1. tetragonal LiAgAl2S4 (I-4, #82): PET-MAD-S 1.6 (machine-learned potential) K0 54 GPa
2. hexagonal W2GaC (P63/mmc, #194), at 3 GPa: HSE12 (remark: without LO-TO splitting) maximum zone-center phonon frequency (no LO-TO splitting) 676 cm-1
3. BaIrF6 (R-3m): AM05+SOC largest on-site spin moment 0.215 μ_B, largest magnitude of the atomic orbital moment μL 0.418 μ_B
4. Pb4HgS5 (R-3m): revPBE0 calculated minimum vertical band gap 1.684 eV
5. Ca2LaTaO6 (R-3): DFT (LDA) (remark: doubtful: it includes the strain energy of another functional's geometry) E_form -3.42 eV per atom
6. tetragonal AgCu2AsTe4 (I-42m, #121), +0.8% biaxial strain in the (001) plane: DFT (r2SCAN) cell volume per atom 28.2 Å^3/atom
7. hexagonal Laves phase zirconium dialuminide: HSEsol+SOC mean density of states in a window of roughly ±0.4 eV centred on EF 0.267 states/eV per atom
8. In4Al4P3As5 (Cm): MACE-MPA-0 (machine-learned potential) cell volume per atom 25.1 Å^3/atom